[RPBE//r2SCAN+rVV10] clean TiN(100) slab, 0.71 nm² slab cell: work function = 2.63 eV
[r2SCAN] Σ27 (115)[1-10] symmetric tilt grain boundary in rock-salt TiC (remark: not checked against measurements): work of separation to the crystal's plain, relaxed faces = 4.40 J/m², work of cleaving the perfect crystal on the boundary's planes = 6.28 J/m²
[HSE06] 3C-CSi [F-43m], Rh incorporated on the Si sublattice (RhSi), most stable configuration of each charge state (remark: not checked against measurements): lowest principal value of the elastic dipole (positive if it expands the crystal) (charge 0) = 5.2 eV, middle principal value of the elastic dipole (positive if it expands the crystal) (charge 0) = 5.2 eV, highest principal value of the elastic dipole (positive if it expands the crystal) (charge 0) = 10.9 eV
[PBE0-D3(BJ)] gas-phase reaction InH2(SiMe3) → InH2 + SiMe3 (remark: not checked against measurements): bond dissociation enthalpy at 298 K = 250.6 kJ/mol, reaction entropy at 298 K and 1 bar = 140 J/(mol K)
[r2SCAN] N-site-doped GaN (P63mc, [Ge]/([Ge]+[N]) = 6.25%, N_Ge = 2.7×10²¹ cm⁻³), periodic neutral impurities, r2SCAN lattice of the undoped host, spin-orbit coupling neglected (remark: not checked against measurements; the valence band edge is ill-defined): calculated mean energy of the second-lowest minority-spin Ge p level in the gap (above the valence band edge) = 1.70 eV, calculated bottom of the second-lowest minority-spin Ge p level in the gap (above the valence band edge) = 1.36 eV, calculated top of the second-lowest minority-spin Ge p level in the gap (above the valence band edge) = 2.24 eV, filling of the second-lowest minority-spin Ge p level in the gap = 33 %, share on Ge of the second-lowest minority-spin Ge p level in the gap = 33 %
[PBEsol on r2SCAN+rVV10 geometries] TiO2 in its rutile form, (100) film at 0% biaxial strain, space group P42/mnm, the ideal rutile cell's axes (remark: this method missed its lab check): optical permittivity along a = 7.40, optical permittivity along b = 7.40, optical permittivity along c = 8.85
[ωB97M-V/SMD//B3LYP-D4] aqueous cleavage of the Sn-O bond of Sn(CH3)(OH)2-OSn(OH)2CH3 (a cluster model of a tin-oxo resist) by Cl⁻, with 3 extra explicit water molecules and 1 M etchant, route where the new group first attaches to the metal (remark: this method missed its lab check; includes the metal's uptake of water; the metal may hold too few waters; forms with a further bridge, which can be much lower, were left out): Gibbs energy of the reactant complex relative to the separated reactants (25 °C) = 6.1 kJ/mol, Gibbs energy of the intermediate relative to the separated reactants (with the bond whole and a new group other than water on the metal, 25 °C) = -26.7 kJ/mol, Gibbs energy of the second transition state relative to the separated reactants (Sn-O breaks, 25 °C) = 5.6 kJ/mol, Gibbs energy of the product complex relative to the separated reactants (25 °C) = -5.7 kJ/mol
[RPBE] O solute at a Σ17 [001](410) symmetric tilt GB in fcc Cu, area per solute atom of 0.79 nm² (remark: the same calculation in r2SCAN missed its lab check): segregation energy from an interstitial site in bulk Cu (negative if bound) (most stable site) = -1.10 eV
[DD-r2SCAN] β-Si3N4 [P63/m], Sb on Si's site, in its lowest form at each charge (remark: not checked against measurements): lowest principal value of the elastic dipole (positive if it expands the crystal) (charge -1, Fermi level at the valence band top) = 6.1 eV, middle principal value of the elastic dipole (positive if it expands the crystal) (charge -1, Fermi level at the valence band top) = 7.2 eV, highest principal value of the elastic dipole (positive if it expands the crystal) (charge -1, Fermi level at the valence band top) = 30.0 eV
[r2SCAN+rVV10] MoCl5 adsorbed on bare Rh(111), coverage 1.01 per nm², intact (remark: this method missed its lab check; the clean slab may have lower forms): adsorption energy (negative if bound) = -5.09 eV
[PBEsol] supported Pd_5 cluster on bare θ-TaN(0001), Ta-terminated, most stable cluster geometry obtained, surface reaction not included (remark: the same calculation in r2SCAN+rVV10 missed its lab check; a larger cell may hold a lower, longer shape): binding energy per atom against isolated adatoms (positive if bound) = 0.05 eV, energy to detach one atom as an isolated adatom = 0.07 eV, energy per atom relative to the bulk metal = -1.02 eV, binding energy per atom against free atoms (positive if bound) = 5.47 eV, energy to split into adsorbed clusters of 3 and 2 atoms = 0.14 eV
[optB88-vdW//r2SCAN+rVV10] amorphous Al2O3 with 7.2 OH per nm², reaction O-H* + MoO2Cl2 → O-MoO2Cl* + HCl at a full inhibitor layer of aniline (bound by aniline + OH* → C6H6N* + H2O; 4.5 per nm²), 1.11 nm² cell (remark: not checked against measurements; one patch of a glass that a learned potential made; the slab has a lower form): reaction energy (from the separated reactants to the separated products) = 0.75 eV
[optB88-vdW//r2SCAN+rVV10] amorphous HfO2 with 6.7 OH per nm², BCl3 adsorbed, 1.19 nm² cell (remark: not checked against measurements; includes a surface proton's move; one patch of a glass that a learned potential made): molecular adsorption energy (negative if bound) = -2.09 eV
[r2SCAN on PBEsol geometries] Al3Pt2 [P-3m1], randomly distributed Al_Pt substitutional defects, 6.0 defects per 100 lattice sites, i.e. 15% of the Pt sublattice: rough share of the projected density of states at the Fermi level (on Al) = 26 %, rough share of the projected density of states at the Fermi level (on Pt) = 74 %
[r2SCAN+rVV10] GaN (wurtzite), Yb content 25% of cation sites, 0 GPa, one Ga36Yb12N48 quasirandom supercell, spatially uniform +P to −P switching through P6_3/mmc: mean travel of the anions relative to the cations = 1.205 Å, effective charge of an anion over its travel = -3.01 e
[detailed balance with unit sticking on optB88-vdW//rev-vdW-DF2] CH2CHCHCCCH2 adsorbed on IrAl(110) exposing both Al and Ir atoms (remark: the same calculation in rev-vdW-DF2 missed its lab check on binding energies): log10 of the desorption rate constant in s⁻¹ (200 °C) = -11.7, log10 of the desorption rate constant in s⁻¹ (300 °C) = -6.1, log10 of the desorption rate constant in s⁻¹ (400 °C) = -2.2
[r2SCAN] HfO4Zr [Pc], F–N defect pair (FO–NO), orthorhombic (polar), layer-by-layer Hf/Zr ordering on (001), defect charge -2, first site: O–Zr 2.04–2.16 Å (×2), O–Hf 2.13 Å (×1), second site: O–Hf 2.12–2.24 Å (×2), O–Zr 2.15–2.26 Å (×2) (remark: such values missed their lab check): initial-state O 1s binding-energy shift from the perfect crystal (one atom 2.4 Å from the defect's centre) = -0.19 eV, initial-state O 1s binding-energy shift from the perfect crystal (one atom 2.7 Å from the defect's centre) = -0.33 eV, initial-state O 1s binding-energy shift from the perfect crystal (mean over 2 atoms 3.0 Å from the defect's centre) = -0.23 eV, initial-state O 1s binding-energy shift from the perfect crystal (one atom 3.2 Å from the defect's centre) = -0.18 eV, initial-state O 1s binding-energy shift from the perfect crystal (one atom 3.7 Å from the defect's centre) = -0.11 eV, initial-state O 1s binding-energy shift from the perfect crystal (one atom 4.0 Å from the defect's centre, the lower in value of 2 sorts there) = -0.44 eV
[r2SCAN+rVV10] (110) surface of niobium carrying 3.3 F per nm² on the terrace, etch step *NbF3 + *F → NbF4(g) (the Nb is an adatom, and takes F from the terrace), 1.23 nm² slab cell (remark: not checked against measurements; a higher saddle may lie on the way; the initial surface has a lower form): activation barrier = 0.45 eV
[r2SCAN+rVV10//rev-vdW-DF2] reaction Ru(C6H6)* → Ru(cyclo[CCHCHCHCHCH])* + H* on Ru/Si-terminated CsCl-type RuSi(110) (remark: the same calculation in rev-vdW-DF2 missed its lab check): activation barrier from the adsorbed reactant = 1.88 eV
[PBEsol] TiP [P63/mmc], r2SCAN structure: mean Fermi velocity = 3.66 ×10⁵ m/s
[r2SCAN+rVV10 with PBEsol's Born charges and ε∞] layered perovskite Sr3Ti2O7 (Ruddlesden-Popper type) with Ba occupying 4 of the Sr sites in every 2 formula units, lowest arrangement found, stress-free, space group Fmm2, the ideal Ruddlesden-Popper cell's axes a ≤ b, single domain at 0 K and fixed strain (remark: this method missed its lab check; functionals disagree on whether it's polar; seems to include a switch that may be irreversible; the cell is polar, so this may be a frozen ferroelectric's response): permittivity between fields of ±1 MV/cm (along b) = 198, polarization induced by 1 MV/cm (along b, in the stiffer sense) = 7.47 μC/cm², energy density stored at 1 MV/cm (along b, in the stiffer sense) = 3.13 J/cm³, polarization induced by 1 MV/cm (along b, in the softer sense) = 27.49 μC/cm², energy density stored at 1 MV/cm (along b, in the softer sense) = 3.04 J/cm³
[PBE0-D3(BJ)] gaseous [ZnMeI]2: dipole moment = 0.01 D, HOMO energy = -7.29 eV, calculated HOMO-LUMO gap = 6.37 eV, zero-point energy = 190.5 kJ/mol, standard entropy at 298 K = 501 J/(mol K), harmonic wavenumber of the strongest infrared band = 714 cm-1
[r2SCAN+rVV10//rev-vdW-DF2] RuO2/Ru(10-11) adsorption system (remark: the same calculation in rev-vdW-DF2 missed its lab check on binding energies): harmonic free energy of adsorption at 10 Pa (200 °C) = -5.38 eV, harmonic free energy of adsorption at 10 Pa (300 °C) = -5.10 eV, harmonic free energy of adsorption at 10 Pa (400 °C) = -4.82 eV
[transition-state theory with Eckart tunneling on ωB97M-V//ωB97X-D3(BJ)] gas-phase addition of BCl3 to WOCl4 to form W(BCl2O)Cl5 (remark: not checked against measurements; may be far slower at low pressure): log10 of the reaction probability per collision (100 °C, high-pressure limit) = -12.6, log10 of the reaction probability per collision (200 °C, high-pressure limit) = -11.1, log10 of the reaction probability per collision (300 °C, high-pressure limit) = -10.1, log10 of the reaction probability per collision (400 °C, high-pressure limit) = -9.4